Calculations on the aqueous cleavage of the Si-N bond of Si(NH2)2-NH in the ring Si(NH2)2NH(SiH2NH)3 (a cluster model of silicon nitride) by HF with H3O⁺ (3 further explicit waters, etchant at 1 mol/L, its parts already together, associative path) with ωB97M-V/SMD//B3LYP-D4 (remark: this method missed its lab check) yield a Gibbs energy of the third intermediate relative to the separated reactants (adduct, 25 °C) of -77.5 kJ/mol, a Gibbs energy of the fourth transition state relative to the separated reactants (Si-F forms, 25 °C) of -41.4 kJ/mol, a Gibbs energy of the fourth intermediate relative to the separated reactants (adduct, 25 °C) of -129.2 kJ/mol, a Gibbs energy of the fifth transition state relative to the separated reactants (Si-N breaks, 25 °C) of -85.9 kJ/mol and a Gibbs energy of the product complex relative to the separated reactants (25 °C) of -141.7 kJ/mol.
With DFT (r2SCAN), we obtain for a Ga atom (neighbours O at 1.79, 1.82, 1.83 and 1.85 Å; nearest metal Ga at 2.91 Å; 4.41 Å from the defect) at an O vacancy holding one H (charge 0; as H on metal; the missing O was bonded to 2 In and 1 Ga; nearest metals Ga at 1.8 Å, In at 2.3 Å, Zn at 2.9 Å, In at 3.0 Å and Ga at 3.1 Å) in amorphous InGaZnO4 of low density (4.75 g/cm³) (remark: not checked against measurements; a learned potential made the glass; this method's Ga and In couplings were 30 to 70% too small in two measured radicals; the isotropic part lacks core polarization; this form is never the stable one in HSE06) an isotropic ⁶⁹Ga hyperfine coupling of 69.6 MHz, a principal ⁶⁹Ga hyperfine value (smallest in size) of 65.5 MHz, a principal ⁶⁹Ga hyperfine value (middle in size) of 65.9 MHz and a principal ⁶⁹Ga hyperfine value (largest in size) of 77.4 MHz.
Calculations on an O atom (bonded to 2 In and 2 Zn at 2.00 to 2.17 Å) in amorphous In-Zn-O with In:Zn = 1:2 (defect-free, quenched sample 4) with r2SCAN with semicore states (remark: such values missed their lab check; a learned potential made the glass) yield a quadrupole coupling C_Q of ¹⁷O of -3.92 MHz.
Calculations on O diffusion along the Σ3 (111)[1-10] symmetric tilt grain boundary in bcc W with DFT (r2SCAN) (remark: this method missed its lab check) yield a segregation energy from its most stable site in bulk W (negative if bound) of -3.78 eV.
Calculations on lanthanum at the hafnium position complexed with interstitial hydrogen (La_Hf–H_i) in HfSiO4 [I4_1/amd, #141] (charge +2, spin 1, about C1 symmetry, nucleus: O with 1 Si at 1.64 Å and 1 Hf at 2.07 Å, 6.67 Å from the atom with the most spin) with hybrid DFT (HSE06) (remark: the defect's images may have set the spin's place) yield a net p spin on the atom (in its PAW sphere) of 0.452 electrons.
Calculations on the nearest metal to an H on metal at an O vacancy holding one H (charge +1) in amorphous Ga-Zn-O with Ga:Zn = 2:1 with r2SCAN ΔSCF (remark: not checked against measurements; a learned potential made the glass; some sites include a lasting rearrangement of the glass) yield a scatter (1σ) of the core-level Ga 2p binding-energy shift (over 23 sites where that is Ga) of 0.34 eV.
Calculations on inward oxygen diffusion at RuAl(100) (Al-terminated) (the most weakly bound atom of an adsorbed layer of 5.6 O atoms/nm² (4 per cell), with the others left on the surface, from its most stable site on the surface to that up to 2.15 Å deep) with rev-vdW-DF2 + harmonic transition-state theory (remark: not checked against measurements; rough, as the saddle is mainly a motion of other atoms; the saddle leads to a state with another adatom moved) yield a log10 of the rate constant in s⁻¹ (200 °C) of -20.0, a log10 of the rate constant in s⁻¹ (300 °C) of -14.3 and a log10 of the rate constant in s⁻¹ (400 °C) of -10.3.
With HSE06//r2SCAN+rVV10, we obtain for the removal of one surface atom as NH3(g) on rearranged clean β-Si3N4(0001) + 18.7 H(ads) per nm² (1.50 nm² cell) (remark: not checked against measurements; a rebuilt layer, which a real surface needn't reach; an upper bound) a removal energy (at the easiest site found, with any ligands taken from the surface) of 1.43 eV.
Calculations on gas-phase ligand exchange between MoH2Cl2 and AlH3 to form MoH3Cl and AlH2Cl with CCSD(T)//ωB97X-D3(BJ) (remark: not checked against measurements) yield a reaction enthalpy at 298 K of -8.4 kJ/mol.
Calculations on the reaction Si2H6* → 2 SiH3* on Si-terminated PtSi(011) (axes b < a < c) precovered with 3.8 CH2CHCH2 per nm² (1.58 nm² cell) with rev-vdW-DF2 (remark: this method missed its lab check on clean surfaces' barriers; the barrier may be too high, as the path starts above the reactants' lowest state) yield an activation barrier from the adsorbed reactant of 1.25 eV, a reverse activation barrier from the separately adsorbed products of 2.00 eV, an energy of the transition state relative to the gas-phase reactant of 0.87 eV and an energy of the transition state less that on the clean surface, both relative to the gas of 0.67 eV.
With transition-state theory with Eckart tunneling on PW6B95-D3(BJ)//ωB97X-D3(BJ), we obtain for the gas-phase protolysis SiHClI2 + HCl → SiCl2I2 + H2 (remark: the same calculation in ωB97M-V missed its lab check on rates) a log10 of the rate constant in cm³ molecule⁻¹ s⁻¹ (100 °C, high-pressure limit) of -36.5, a log10 of the rate constant in cm³ molecule⁻¹ s⁻¹ (200 °C, high-pressure limit) of -31.7, a log10 of the rate constant in cm³ molecule⁻¹ s⁻¹ (300 °C, high-pressure limit) of -28.5 and a log10 of the rate constant in cm³ molecule⁻¹ s⁻¹ (400 °C, high-pressure limit) of -26.2.
With ωB97M-V/SMD//B3LYP-D4, we obtain for the aqueous Ga–As oxidation reaction between Br2 and the GaCl2(H2O)–AsH2 molecular cluster model of GaAs (3 further explicit waters, etchant at 1 mol/L, multistep oxidation) (remark: this method missed its lab check; the metal has fewer neighbors than in many solids, so may react far more easily than its film; the metal may hold too few waters; ωB97M-V's barriers on metals are below measured ones) a Gibbs energy barrier at 25 °C (largest rise from the reactants or any minimum reached first) of 9.4 kJ/mol and a log10 of the Eyring rate per bond in s⁻¹ (25 °C, 1 mol/L of etchant) of 11.1.
Calculations on Er-doped polar orthorhombic ZrO2 (Pca2₁) with Er on 6.25% of cation sites and charge-compensating vacancies on 1.56% of O sites (clamped to the polar phase's (001) plane at +2% biaxial strain, in its own lowest orientation, one quasi-random Zr30Er2O63 cell) with DFT (LDA) (remark: not checked against measurements) yield a shortest edge of the pseudocubic cell of 4.962 Å, a middle edge of the pseudocubic cell of 5.131 Å and a longest edge of the pseudocubic cell of 5.324 Å.
With CCSD(T)//ωB97X-D3(BJ), we obtain for the gas-phase dissociative ionization e⁻ + AlMe2(CH2SiMe3) → AlMe(CH2SiMe3) + CH3⁺ + 2 e⁻ (remark: not checked against measurements) a thermochemical threshold energy at 0 K of 13.34 eV.
Calculations on interstitial titanium (Ti_i) in diamond-cubic Ge (at the measured lattice, charge +2, spin 1, about C3v symmetry, nucleus: Ge with 4 Ge at 2.44 to 2.45 Å, 6.19 Å from the atom with the most spin, mean of 6 alike) with r2SCAN on HSE06 geometries (remark: a mean over unlike nuclei or directions; the isotropic part lacks core polarization) yield an isotropic ⁷³Ge hyperfine coupling a of -1.81 MHz and an axial ⁷³Ge hyperfine coupling b (A∥ = a + 2b) of -0.08 MHz.
Calculations on a C atom (bonded to 1 H at 1.09 Å and 3 Si at 1.86 to 1.90 Å; bonded to the added H; 2.2 Å into the 4H-SiC from the interface) at a Si vacancy with added 2 H (charge 0; 2.1 Å into the 4H-SiC from the interface) in a stack of SiO2 on (11-20) 4H-SiC with PBEsol ΔSCF on HSE06 geometries (remark: atoms' shifts narrowly missed their lab check; one small model of the interface) yield a core-level C 1s binding-energy shift (relative to the mean line inside the 4H-SiC without the defect) of -0.04 eV, an initial-state part of the C 1s shift (relative to the mean line inside the 4H-SiC without the defect) of -0.31 eV and a final-state (screening) part of the C 1s shift (relative to the mean line inside the 4H-SiC without the defect) of 0.27 eV.
Calculations on an H atom (neighbours Ga at 1.57 Å (which has 3 O); nearest O at 2.44 and 2.50 Å) at interstitial H (charge -1; as H on metal; nearest metals Ga at 1.6 Å, Ga at 2.3 Å, Ga at 2.4 Å, Ga at 2.9 Å and In at 3.2 Å) in amorphous In-Ga-O with In:Ga = 1:5 with DFT (r2SCAN) (remark: such values missed their lab check, which had only other elements; a learned potential made the glass; usually not the lowest form at this charge) yield a quadrupole coupling C_Q of ²H of 0.081 MHz and a field-gradient asymmetry η of 0.09.
With one-shot HSE06 on r2SCAN+rVV10 orbitals and geometries, we obtain for a free-standing (010) slab of antipolar orthorhombic (Pbca) ZrO2 with 6 cation layers (indexed on a 10.1 × 5.3 × 5.1 Å cell, with 2 HF taken up on each face per 51 Å² cell) (remark: not checked against measurements; the bare film is only metastable) an energy change from the bare film (per HF taken up, negative if favorable) of -2.347 eV.
Calculations on a free-standing (001) slab, 1.17 nm thick, of TaAs [I4_1md, #109] (8 atomic layers, unlike faces with the top one Ta-terminated, with 8.4 N atoms/nm² adsorbed in an ordered layer on the top face, 300 K, current along the less conductive in-plane <100> axis) with RPBE on rescaled r2SCAN geometries (remark: not checked against measurements) yield a ballistic conductance per width of 4.94 G₀/nm, a ballistic conductance per cross-sectional area of 0.323 ×10¹⁵ S/m², a ratio to the bulk's ballistic conductance per area of 7.98 and a ratio to the bulk's conductivity (at the same constant relaxation time) of 5.43.
With ωB97X-D3(BJ), we obtain for the gas-phase ligand exchange Ta((CH3)3CN)(N(CH3)2)3 + BH3 → TaH((CH3)3CN)(N(CH3)2)2 + BH2N(CH3)2 a transition-state entropy at 298 K and 1 bar (relative to the separated reactants, singlet path, step 2 of 2) of -160.0 J/(mol K) and a zero-point contribution to the transition-state enthalpy (relative to the separated reactants, singlet path, step 2 of 2) of 14.8 kJ/mol.
With hybrid DFT (HSE06), we obtain for La on Hf's site next to Zr on Hf's site in monoclinic HfO2 [P21/c] (charge +1, spin 1, about C1 symmetry, nucleus: O with 1 Zr at 2.05 Å, 1 Hf at 2.22 Å, 1 O at 2.29 Å and 1 La at 2.34 Å, with the most spin) an isotropic ¹⁷O hyperfine coupling a of -32.0 MHz, an axial ¹⁷O hyperfine coupling b (A∥ = a + 2b) of -39.7 MHz, a quadrupole coupling eQVzz/h of ¹⁷O of -8.82 MHz, a field-gradient asymmetry η of 0.09, a net spin on the atom (in its Voronoi cell) of 0.505 electrons and a net s spin on the atom (in its PAW sphere) of 0.011 electrons.
With r2SCAN+rVV10//rev-vdW-DF2, we obtain for CCHCHCC adsorbed on Ir(211) precovered with 3.7 O per nm² (1.09 nm² cell) (remark: the same calculation in rev-vdW-DF2 missed its lab check on clean surfaces) a formation energy (against CH4(g) and H2(g)) of 6.75 eV and a change in adsorption energy from the clean surface (positive if weaker) of 1.28 eV.
With DFT (r2SCAN), we obtain for Pt at an Cu site in a-Cu50Zr50 (mean over sites) (remark: not checked against measurements; a learned potential made the glass) a substitution energy (against bulk Pt and bulk Cu) of -1.93 eV.
Calculations on the second transition state in the aqueous oxidation of the Si-Si bond of SiH(SiH3)F-SiH3 (a cluster model of silicon) by peracetic acid with HF (3 further explicit waters, etchant at 1 mol/L, its parts already together, multistep oxidation; at this point: Si-O forms, Si-Si breaks, O-O breaks and 3 H transfers) with B3LYP-D4/C-PCM yield a Si-Si distance (bond to the leaving group) of 2.444 Å and a magnitude of the imaginary frequency of 492 cm-1.
With RPBE//r2SCAN+rVV10, we obtain for the removal of one surface atom as SiCl(g) on Cl-substituted OH/Si(111) (one OH atop each outermost Si, 2.6 OH per nm² replaced) (1.15 nm² cell) (remark: not checked against measurements; an upper bound) a removal energy (at the easiest site found, with any ligands taken from the surface) of 4.99 eV.
With r2SCAN+rVV10 on r2SCAN geometries, we obtain for the recoil ejection of SiHO from the surface of Si0.5Ge0.5(100)-(2 × 1) with singly H-capped dimer atoms and 0.8 × 10¹⁴ cm⁻² of added O (kick along the outward normal to the group SiHO as a whole with ligands that it shared with its neighbours, which has 1 Si-Si, 1 Si-Ge and 1 O-Si bonds to the surface and whose Si lies 1.38 Å below the highest atom, 1.22 nm² cell at 0 K) (remark: not checked against measurements) a frozen-atom removal energy (to take neutral SiHO far away with every atom frozen) of 7.55 eV.
With hybrid DFT (HSE06), we obtain for boron hopping between interstitial positions in zinc-blende ZnS (path: the lowest for long-range travel, charge -1) (remark: not checked against measurements) a migration barrier of 0.69 eV.
Calculations on the band of the O-H stretch of weakly hydrogen-bonded OH bonded to Si (the higher in wavenumber of 2 such; one mode per cell) at the reacting site before the step O-HfBr3* + NH3 → O-HfBr2(NH2)* + HBr (earlier: HfBr4 binds at O-H and loses Br as HBr) on SiO2(101) (α-cristobalite, 4.9 single silanols/nm²) (1.6 nm² cell) with DFT (PBEsol) yield a mean length of the stretching bonds of 0.977 Å.
With PBEsol on HSE06 geometries, we obtain for bismuth at the indium position (Bi_In) in bixbyite In2O3 (charge +1, spin 1/2, on the In site with 6 O at a mean 2.19 Å, about C2 symmetry, nucleus: O with 3 In at 2.17 to 2.26 Å and 1 Bi at 2.23 Å, 2.23 Å from the atom with the most spin, mean of 2 alike) an isotropic ¹⁷O hyperfine coupling a of -40.6 MHz, an axial ¹⁷O hyperfine coupling b (A∥ = a + 2b) of -13.7 MHz and a net spin on the atom (in its Voronoi cell) of 0.090 electrons.
Calculations on arsenic at the oxygen position (As_O) in alpha-Al2O3 [R-3c, #167] (net spin 0 μB at charge +1 and 1 μB at charge 0) with DD-r2SCAN (remark: a lower electronic state was found; one vibration describes it poorly; such values missed their lab check) yield a Huang Rhys factor (charge +1, from the geometry of charge 0) of 48, an effective phonon energy (charge +1, along the +1/0 configuration coordinate) of 32 meV, a Huang Rhys factor (charge 0, from the geometry of charge +1) of 90, an effective phonon energy (charge 0, along the +1/0 configuration coordinate) of 27 meV, an emission width at 0 K (electron capture at charge +1) of 0.68 eV and an emission width at 0 K (hole capture at charge 0) of 0.50 eV.
Calculations on gaseous NiCpF (name: (cyclopentadienyl)fluoronickel) with binary-encounter-Bethe (BEB) theory on G0W0 levels//ωB97X-D3(BJ) (remark: not checked against measurements) yield a peak total electron-impact ionization cross section of 15.4 Å² and an electron energy at the peak of the ionization cross section of 92 eV.
With HSE06 on r2SCAN geometries, we obtain for interstitial Y in amorphous La2O3 (charge +3, Fermi level at mid-gap, mean over cells' lowest sites) (remark: not checked against measurements; a learned potential made the glass; the glass settled further in some cells) a solution energy (against a free Y atom) of -11.32 eV.